Relaxed structures from a DFT study of the reaction Sb2(g) → Sb2* (adsorption of a growth species) on clean Si(111)-2×2 with adatoms

They can include metastable forms and reference structures, such as a clean host or a free molecule. Learned potentials proposed many of the starting structures, and made any amorphous part.

A slab (H12Sb2Si99), relaxed in r2SCAN+rVV10 with the first 36 atoms held:
113
Lattice="13.3149 0 0 6.6575 11.5311 0 0 0 27.5" pbc="T T F"
H 0 0 6
H 6.657 0 6
H 3.329 1.922 6
H 9.986 1.922 6
H 6.658 3.844 6
H 13.315 3.844 6
H 3.329 5.766 6
H 9.986 5.766 6
H 6.657 7.687 6
H 13.315 7.687 6
H 9.986 9.609 6
H 16.644 9.609 6
Si 0 0 7.49
Si 6.657 0 7.49
Si 3.329 1.922 7.49
Si 9.986 1.922 7.49
Si 6.658 3.844 7.49
Si 13.315 3.844 7.49
Si 3.329 5.766 7.49
Si 9.986 5.766 7.49
Si 6.657 7.687 7.49
Si 13.315 7.687 7.49
Si 9.986 9.609 7.49
Si 16.644 9.609 7.49
Si 2.219 0 8.275
Si 8.877 0 8.275
Si 5.548 1.922 8.275
Si 12.205 1.922 8.275
Si 2.219 3.844 8.275
Si 8.877 3.844 8.275
Si 5.548 5.766 8.275
Si 12.205 5.766 8.275
Si 8.877 7.687 8.275
Si 15.534 7.687 8.275
Si 5.548 9.609 8.275
Si 12.205 9.609 8.275
Si 2.227 0.003 10.637
Si 8.864 -0.001 10.648
Si 5.567 1.922 10.604
Si 12.211 1.923 10.628
Si 2.227 3.84 10.638
Si 8.864 3.846 10.647
Si 5.55 5.753 10.621
Si 12.199 5.752 10.595
Si 8.871 7.674 10.632
Si 15.529 7.703 10.63
Si 12.205 9.622 10.62
Si 18.858 9.625 10.594
Si 4.459 0.027 11.416
Si 11.097 -0.001 11.406
Si 1.117 1.921 11.432
Si 4.46 3.817 11.416
Si 11.095 3.845 11.408
Si 14.406 5.776 11.375
Si 4.461 7.696 11.358
Si 11.117 7.679 11.363
Si 7.747 9.601 11.378
Si 7.754 1.923 11.454
Si 7.744 5.771 11.458
Si 14.4 9.605 11.454
Si 14.358 5.783 13.72
Si 11.145 7.65 13.704
Si 4.49 7.724 13.698
Si 7.701 9.601 13.726
Si 4.496 0.07 13.783
Si 1.127 1.925 13.793
Si 7.736 1.926 13.825
Si 4.501 3.774 13.783
Si 11.095 3.857 13.756
Si 7.715 5.781 13.837
Si 14.367 9.594 13.831
Si 17.753 11.523 13.754
Si 3.333 5.758 14.177
Si 9.99 9.615 14.185
Si 9.981 1.922 14.486
Si 13.324 3.852 14.545
Si 9.961 5.8 14.489
Si 16.616 9.576 14.467
Si 0.006 0 14.556
Si 3.324 1.924 14.676
Si 6.68 3.852 14.732
Si 6.637 7.723 14.701
Si 13.292 7.655 14.707
Si 13.336 11.528 14.721
Si 3.378 5.755 16.458
Si 10.035 9.635 16.466
Si 10.04 1.95 16.799
Si 9.973 5.813 16.815
Si 16.612 9.558 16.792
Si 13.345 3.918 16.895
Si 6.703 11.513 16.915
Si 6.641 0.089 17.147
Si 3.52 1.929 17.092
Si 6.68 3.767 17.158
Si 13.2 7.514 17.172
Si 6.571 7.839 17.168
Si 12.285 1.951 17.567
Si 2.316 3.948 17.563
Si 5.446 5.773 17.632
Si 15.573 7.546 17.581
Si 8.935 7.822 17.587
Si 12.102 9.598 17.634
Si 8.988 11.437 17.583
Si 15.66 11.516 17.671
Si 9.028 3.882 17.757
Si 18.684 9.82 17.831
Si 12.014 5.557 17.918
Si 5.599 1.933 18.202
Si 16.641 5.774 18.874
Si 9.986 9.602 18.887
Si 10.46 4.425 19.709
Sb 17.168 11.067 19.843
Sb 11.906 2.101 20.089

A slab (H12Sb2Si99), relaxed in r2SCAN+rVV10 with the first 36 atoms held:
113
Lattice="13.3149 0 0 6.6575 11.5311 0 0 0 27.5" pbc="T T F"
H 0 0 6
H 6.657 0 6
H 3.329 1.922 6
H 9.986 1.922 6
H 6.658 3.844 6
H 13.315 3.844 6
H 3.329 5.766 6
H 9.986 5.766 6
H 6.657 7.687 6
H 13.315 7.687 6
H 9.986 9.609 6
H 16.644 9.609 6
Si 0 0 7.49
Si 6.657 0 7.49
Si 3.329 1.922 7.49
Si 9.986 1.922 7.49
Si 6.658 3.844 7.49
Si 13.315 3.844 7.49
Si 3.329 5.766 7.49
Si 9.986 5.766 7.49
Si 6.657 7.687 7.49
Si 13.315 7.687 7.49
Si 9.986 9.609 7.49
Si 16.644 9.609 7.49
Si 2.219 0 8.275
Si 8.877 0 8.275
Si 5.548 1.922 8.275
Si 12.205 1.922 8.275
Si 2.219 3.844 8.275
Si 8.877 3.844 8.275
Si 5.548 5.766 8.275
Si 12.205 5.766 8.275
Si 8.877 7.687 8.275
Si 15.534 7.687 8.275
Si 5.548 9.609 8.275
Si 12.205 9.609 8.275
Si 5.573 1.92 10.602
Si 12.205 1.917 10.636
Si 2.216 3.837 10.63
Si 8.866 3.842 10.636
Si 5.551 5.767 10.627
Si 12.191 5.75 10.597
Si 8.867 7.686 10.638
Si 15.536 7.71 10.624
Si 12.215 9.611 10.633
Si 18.857 9.629 10.598
Si 8.882 11.527 10.623
Si 15.531 11.526 10.65
Si 4.455 0.023 11.39
Si 1.115 1.904 11.419
Si 4.45 3.82 11.378
Si 11.086 3.841 11.414
Si 7.761 5.766 11.442
Si 14.406 5.786 11.351
Si 4.456 7.712 11.38
Si 11.109 7.671 11.382
Si 7.739 9.616 11.402
Si 17.756 11.526 11.437
Si 7.768 1.918 11.451
Si 14.418 9.607 11.474
Si 4.484 0.066 13.742
Si 4.474 3.774 13.724
Si 14.369 5.802 13.685
Si 11.129 7.632 13.731
Si 4.485 7.751 13.727
Si 1.13 1.884 13.775
Si 7.753 1.918 13.825
Si 11.098 3.849 13.771
Si 7.743 5.77 13.81
Si 7.684 9.627 13.76
Si 17.779 11.488 13.802
Si 14.414 9.602 13.861
Si 3.337 5.765 14.149
Si 9.983 9.616 14.174
Si 13.358 3.839 14.443
Si 10.013 1.892 14.509
Si 3.324 1.922 14.64
Si 6.648 3.852 14.635
Si 9.966 5.769 14.576
Si 16.641 9.588 14.637
Si 13.313 0.022 14.69
Si 6.661 7.692 14.656
Si 13.299 7.673 14.675
Si 13.312 11.528 14.673
Si 16.642 5.839 16.424
Si 9.974 9.663 16.452
Si 9.948 2.018 16.84
Si 13.361 3.867 16.763
Si 9.951 5.829 16.945
Si 3.485 1.947 17.048
Si 6.507 3.798 17.014
Si 16.75 9.621 17.014
Si 6.545 0.13 17.066
Si 13.245 7.599 17.117
Si 6.554 7.887 17.064
Si 19.906 11.497 17.103
Si 2.303 3.978 17.508
Si 8.782 3.908 17.646
Si 5.409 5.836 17.553
Si 15.586 7.607 17.594
Si 8.894 7.867 17.576
Si 12.056 9.63 17.612
Si 8.93 11.479 17.567
Si 15.489 11.516 17.721
Si 12.198 2.05 17.803
Si 12.136 5.593 17.753
Si 5.547 1.97 18.167
Si 18.816 9.684 18.165
Si 16.628 5.771 18.834
Si 9.957 9.653 18.862
Si 10.281 0.993 19.261
Sb 12.074 3.917 19.83
Sb 9.29 3.339 20.14

A slab (H12Sb2Si99), relaxed in r2SCAN+rVV10 with the first 36 atoms held:
113
Lattice="13.3149 0 0 6.6575 11.5311 0 0 0 27.5" pbc="T T F"
H 0 0 6
H 6.657 0 6
H 3.329 1.922 6
H 9.986 1.922 6
H 6.658 3.844 6
H 13.315 3.844 6
H 3.329 5.766 6
H 9.986 5.766 6
H 6.657 7.687 6
H 13.315 7.687 6
H 9.986 9.609 6
H 16.644 9.609 6
Si 0 0 7.49
Si 6.657 0 7.49
Si 3.329 1.922 7.49
Si 9.986 1.922 7.49
Si 6.658 3.844 7.49
Si 13.315 3.844 7.49
Si 3.329 5.766 7.49
Si 9.986 5.766 7.49
Si 6.657 7.687 7.49
Si 13.315 7.687 7.49
Si 9.986 9.609 7.49
Si 16.644 9.609 7.49
Si 2.219 0 8.275
Si 8.877 0 8.275
Si 5.548 1.922 8.275
Si 12.205 1.922 8.275
Si 2.219 3.844 8.275
Si 8.877 3.844 8.275
Si 5.548 5.766 8.275
Si 12.205 5.766 8.275
Si 8.877 7.687 8.275
Si 15.534 7.687 8.275
Si 5.548 9.609 8.275
Si 12.205 9.609 8.275
Si 2.215 0.008 10.631
Si 5.572 1.922 10.6
Si 12.207 1.922 10.639
Si 2.215 3.836 10.631
Si 8.874 3.846 10.64
Si 12.196 5.75 10.595
Si 5.554 5.766 10.632
Si 8.872 7.679 10.631
Si 15.53 7.696 10.63
Si 12.212 9.609 10.632
Si 18.853 9.625 10.595
Si 15.532 11.529 10.64
Si 4.449 0.023 11.38
Si 7.769 1.922 11.439
Si 4.449 3.821 11.38
Si 11.097 3.848 11.425
Si 14.4 5.768 11.378
Si 4.451 7.71 11.382
Si 11.108 7.665 11.382
Si 7.742 9.607 11.378
Si 17.755 11.526 11.425
Si 14.423 1.922 11.45
Si 7.765 5.765 11.45
Si 14.423 9.61 11.45
Si 4.471 0.068 13.728
Si 4.471 3.776 13.727
Si 14.353 5.777 13.725
Si 11.134 7.621 13.73
Si 4.476 7.755 13.731
Si 7.696 9.599 13.726
Si 1.114 1.923 13.823
Si 7.748 1.923 13.808
Si 11.112 3.878 13.785
Si 7.76 5.769 13.821
Si 14.417 9.608 13.821
Si 17.77 11.498 13.785
Si 3.332 5.767 14.155
Si 9.989 9.608 14.155
Si 10.014 1.922 14.472
Si 3.323 1.922 14.648
Si 6.648 3.854 14.628
Si 13.326 3.852 14.614
Si 9.974 5.773 14.629
Si 6.656 7.683 14.646
Si 13.314 7.693 14.646
Si 16.631 9.603 14.629
Si 6.669 11.524 14.615
Si 13.306 11.523 14.629
Si 16.624 5.774 16.431
Si 9.966 9.607 16.432
Si 9.929 1.924 16.803
Si 6.526 0.084 17.009
Si 6.525 3.762 17.008
Si 13.289 4.022 16.996
Si 10.088 5.809 17.014
Si 16.745 9.569 17.014
Si 6.63 11.356 16.998
Si 3.484 1.924 17.053
Si 13.214 7.548 17.051
Si 6.558 7.829 17.052
Si 12.306 1.924 17.535
Si 2.293 3.944 17.556
Si 8.824 3.875 17.618
Si 5.405 5.79 17.559
Si 15.556 7.574 17.558
Si 8.9 7.804 17.558
Si 12.062 9.586 17.559
Si 8.949 11.435 17.557
Si 15.482 11.502 17.618
Si 5.568 1.923 18.147
Si 12.163 5.748 18.151
Si 18.819 9.627 18.152
Si 16.628 5.773 18.839
Si 9.971 9.605 18.839
Si 10.997 1.928 19.416
Sb 9.103 0.442 20.194
Sb 9.096 3.404 20.195

A slab (H12Sb2Si99), relaxed in r2SCAN+rVV10 with the first 36 atoms held:
113
Lattice="13.3149 0 0 6.6575 11.5311 0 0 0 27.5" pbc="T T F"
H 0 0 6
H 6.657 0 6
H 3.329 1.922 6
H 9.986 1.922 6
H 6.658 3.844 6
H 13.315 3.844 6
H 3.329 5.766 6
H 9.986 5.766 6
H 6.657 7.687 6
H 13.315 7.687 6
H 9.986 9.609 6
H 16.644 9.609 6
Si 0 0 7.49
Si 6.657 0 7.49
Si 3.329 1.922 7.49
Si 9.986 1.922 7.49
Si 6.658 3.844 7.49
Si 13.315 3.844 7.49
Si 3.329 5.766 7.49
Si 9.986 5.766 7.49
Si 6.657 7.687 7.49
Si 13.315 7.687 7.49
Si 9.986 9.609 7.49
Si 16.644 9.609 7.49
Si 2.219 0 8.275
Si 8.877 0 8.275
Si 5.548 1.922 8.275
Si 12.205 1.922 8.275
Si 2.219 3.844 8.275
Si 8.877 3.844 8.275
Si 5.548 5.766 8.275
Si 12.205 5.766 8.275
Si 8.877 7.687 8.275
Si 15.534 7.687 8.275
Si 5.548 9.609 8.275
Si 12.205 9.609 8.275
Si 2.218 0.007 10.633
Si 5.544 1.932 10.594
Si 12.206 1.914 10.634
Si 15.529 3.84 10.635
Si 8.871 3.851 10.629
Si 5.548 5.77 10.638
Si 12.221 5.765 10.595
Si 8.877 7.688 10.626
Si 15.532 7.696 10.642
Si 5.543 9.595 10.598
Si 12.217 9.612 10.637
Si 15.537 11.517 10.632
Si 4.454 0.023 11.393
Si 7.75 1.911 11.373
Si 14.419 1.92 11.444
Si 4.441 3.835 11.408
Si 11.104 3.863 11.378
Si 7.77 5.775 11.432
Si 14.419 5.768 11.416
Si 11.109 7.667 11.382
Si 17.755 7.699 11.431
Si 7.746 9.613 11.388
Si 17.767 11.5 11.406
Si 14.427 9.613 11.469
Si 4.468 0.065 13.747
Si 7.703 1.906 13.716
Si 11.121 3.907 13.723
Si 11.129 7.62 13.729
Si 7.692 9.613 13.738
Si 14.404 1.916 13.812
Si 4.446 3.804 13.762
Si 7.778 5.786 13.794
Si 14.373 5.768 13.773
Si 17.767 7.724 13.797
Si 17.787 11.449 13.767
Si 14.426 9.615 13.853
Si 9.988 1.916 14.177
Si 9.983 9.604 14.173
Si 16.631 5.758 14.39
Si 6.68 3.851 14.541
Si 3.297 1.923 14.621
Si 13.3 3.838 14.61
Si 9.98 5.763 14.638
Si 6.669 7.688 14.638
Si 13.305 7.696 14.632
Si 0.006 0 14.666
Si 6.654 0.007 14.662
Si 16.631 9.598 14.704
Si 10.06 1.879 16.454
Si 10.043 9.621 16.451
Si 3.46 5.752 16.696
Si 6.747 3.79 16.895
Si 3.374 1.925 17.023
Si 13.231 3.958 16.985
Si 10.173 5.765 17.042
Si 13.254 7.563 17.011
Si 6.677 7.822 17.027
Si 6.649 0.094 17.083
Si 16.797 9.587 17.122
Si 6.611 11.375 17.077
Si 8.989 0.102 17.626
Si 12.148 1.902 17.565
Si 9.021 3.73 17.571
Si 5.667 5.754 17.617
Si 8.994 7.786 17.561
Si 12.126 9.602 17.589
Si 8.957 11.4 17.599
Si 15.506 3.902 17.667
Si 15.55 7.594 17.667
Si 5.551 2.038 17.858
Si 12.246 5.759 18.137
Si 5.589 9.566 18.191
Si 10.044 1.943 18.87
Si 10.021 9.586 18.869
Si 16.053 5.707 19.135
Sb 5.179 5.384 20.162
Sb 5.317 2.587 20.336

A slab (H12Sb2Si99), relaxed in r2SCAN+rVV10 with the first 36 atoms held:
113
Lattice="13.3149 0 0 6.6575 11.5311 0 0 0 27.5" pbc="T T F"
H 0 0 6
H 6.657 0 6
H 3.329 1.922 6
H 9.986 1.922 6
H 6.658 3.844 6
H 13.315 3.844 6
H 3.329 5.766 6
H 9.986 5.766 6
H 6.657 7.687 6
H 13.315 7.687 6
H 9.986 9.609 6
H 16.644 9.609 6
Si 0 0 7.49
Si 6.657 0 7.49
Si 3.329 1.922 7.49
Si 9.986 1.922 7.49
Si 6.658 3.844 7.49
Si 13.315 3.844 7.49
Si 3.329 5.766 7.49
Si 9.986 5.766 7.49
Si 6.657 7.687 7.49
Si 13.315 7.687 7.49
Si 9.986 9.609 7.49
Si 16.644 9.609 7.49
Si 2.219 0 8.275
Si 8.877 0 8.275
Si 5.548 1.922 8.275
Si 12.205 1.922 8.275
Si 2.219 3.844 8.275
Si 8.877 3.844 8.275
Si 5.548 5.766 8.275
Si 12.205 5.766 8.275
Si 8.877 7.687 8.275
Si 15.534 7.687 8.275
Si 5.548 9.609 8.275
Si 12.205 9.609 8.275
Si 2.22 0 10.626
Si 8.869 0.003 10.634
Si 5.538 1.934 10.598
Si 12.214 1.923 10.629
Si 2.223 3.841 10.638
Si 8.863 3.848 10.632
Si 5.555 5.763 10.642
Si 12.217 5.764 10.594
Si 8.873 7.676 10.637
Si 15.533 7.694 10.635
Si 5.54 9.596 10.595
Si 12.212 9.607 10.633
Si 4.452 0.017 11.388
Si 1.116 1.915 11.432
Si 7.733 1.926 11.406
Si 4.447 3.836 11.431
Si 11.095 3.864 11.373
Si 14.416 5.768 11.408
Si 4.443 7.692 11.416
Si 11.108 7.662 11.392
Si 7.743 9.608 11.381
Si 14.426 9.615 11.444
Si 17.766 11.514 11.377
Si 7.769 5.762 11.469
Si 4.478 0.064 13.739
Si 11.113 3.907 13.717
Si 11.137 7.628 13.745
Si 7.693 9.615 13.728
Si 17.795 11.477 13.722
Si 1.121 1.903 13.794
Si 7.678 1.934 13.766
Si 4.463 3.813 13.797
Si 14.386 5.779 13.762
Si 4.465 7.731 13.773
Si 14.43 9.63 13.812
Si 7.771 5.762 13.852
Si 9.98 1.922 14.175
Si 9.983 9.613 14.172
Si 16.643 5.78 14.391
Si 13.309 3.821 14.542
Si 13.316 0.007 14.637
Si 3.323 1.912 14.639
Si 6.67 7.693 14.631
Si 13.332 7.715 14.62
Si 16.645 9.625 14.612
Si 6.654 3.86 14.705
Si 9.994 5.765 14.662
Si 13.312 11.526 14.664
Si 9.907 1.887 16.451
Si 9.964 9.56 16.451
Si 16.565 5.663 16.697
Si 13.224 3.794 16.897
Si 3.435 1.841 17.029
Si 13.293 7.649 17.021
Si 6.578 7.803 17.01
Si 16.784 9.628 16.987
Si 19.875 11.37 17.041
Si 6.546 0.119 17.076
Si 6.559 3.726 17.122
Si 10.071 5.729 17.083
Si 8.889 0.064 17.565
Si 12.032 1.855 17.565
Si 8.908 3.7 17.623
Si 15.465 3.75 17.619
Si 8.908 7.761 17.588
Si 12.05 9.606 17.6
Si 8.9 11.384 17.562
Si 5.457 5.801 17.669
Si 15.596 7.686 17.669
Si 12.305 5.707 17.859
Si 18.836 9.578 18.139
Si 5.491 1.91 18.188
Si 9.978 1.867 18.868
Si 9.947 9.592 18.867
Si 16.887 6.31 19.138
Sb 15.388 4.356 20.166
Sb 12.902 5.645 20.337

A slab (H12Sb2Si99), relaxed in r2SCAN+rVV10 with the first 36 atoms held:
113
Lattice="13.3149 0 0 6.6575 11.5311 0 0 0 27.5" pbc="T T F"
H 0 0 6
H 6.657 0 6
H 3.329 1.922 6
H 9.986 1.922 6
H 6.658 3.844 6
H 13.315 3.844 6
H 3.329 5.766 6
H 9.986 5.766 6
H 6.657 7.687 6
H 13.315 7.687 6
H 9.986 9.609 6
H 16.644 9.609 6
Si 0 0 7.49
Si 6.657 0 7.49
Si 3.329 1.922 7.49
Si 9.986 1.922 7.49
Si 6.658 3.844 7.49
Si 13.315 3.844 7.49
Si 3.329 5.766 7.49
Si 9.986 5.766 7.49
Si 6.657 7.687 7.49
Si 13.315 7.687 7.49
Si 9.986 9.609 7.49
Si 16.644 9.609 7.49
Si 2.219 0 8.275
Si 8.877 0 8.275
Si 5.548 1.922 8.275
Si 12.205 1.922 8.275
Si 2.219 3.844 8.275
Si 8.877 3.844 8.275
Si 5.548 5.766 8.275
Si 12.205 5.766 8.275
Si 8.877 7.687 8.275
Si 15.534 7.687 8.275
Si 5.548 9.609 8.275
Si 12.205 9.609 8.275
Si 2.224 0.007 10.649
Si 5.547 1.911 10.604
Si 12.22 1.907 10.628
Si 8.872 3.843 10.635
Si 15.519 3.839 10.631
Si 5.534 5.77 10.619
Si 12.203 5.765 10.592
Si 8.874 7.69 10.626
Si 15.535 7.698 10.648
Si 12.222 9.63 10.629
Si 18.864 9.616 10.598
Si 15.533 11.525 10.638
Si 4.45 0.012 11.447
Si 7.75 1.916 11.409
Si 4.436 3.824 11.368
Si 11.117 3.839 11.374
Si 7.744 5.772 11.399
Si 14.398 5.769 11.401
Si 4.458 7.714 11.415
Si 11.12 7.694 11.356
Si 7.747 9.608 11.4
Si 17.76 11.515 11.412
Si 1.111 1.924 11.467
Si 14.426 9.613 11.47
Si 4.451 3.765 13.709
Si 11.142 3.85 13.714
Si 7.715 5.774 13.744
Si 11.145 7.654 13.687
Si 4.466 0.02 13.825
Si 1.118 1.921 13.85
Si 7.713 1.912 13.764
Si 14.353 5.773 13.762
Si 4.501 7.747 13.782
Si 7.7 9.594 13.752
Si 17.788 11.473 13.769
Si 14.43 9.622 13.854
Si 3.337 5.759 14.183
Si 9.993 1.907 14.314
Si 9.957 9.554 14.313
Si 9.959 5.759 14.375
Si 6.63 3.855 14.57
Si 6.669 11.524 14.635
Si 6.678 0.002 14.71
Si 3.33 1.922 14.674
Si 13.316 3.845 14.664
Si 6.695 7.677 14.704
Si 13.31 7.703 14.651
Si 16.647 9.604 14.666
Si 16.611 5.851 16.462
Si 9.953 2.031 16.612
Si 10.06 9.734 16.582
Si 9.975 5.855 16.674
Si 6.496 3.801 16.937
Si 6.655 11.405 17.008
Si 6.639 0.177 17.12
Si 3.504 1.962 17.07
Si 13.302 3.916 17.093
Si 13.24 7.721 17.061
Si 6.682 7.817 17.146
Si 16.828 9.633 17.063
Si 8.796 3.953 17.437
Si 12.171 1.879 17.597
Si 2.324 3.989 17.619
Si 5.421 5.83 17.557
Si 15.583 7.643 17.608
Si 8.967 11.514 17.639
Si 8.992 0.116 17.657
Si 12.041 5.806 17.741
Si 12.106 9.733 17.7
Si 9.044 7.686 17.863
Si 5.591 2.012 18.171
Si 5.6 9.645 18.171
Si 3.355 5.808 18.874
Si 10.347 1.593 19.081
Si 9.985 9.715 19.06
Sb 10.628 6.238 19.914
Sb 9.116 3.754 20.017
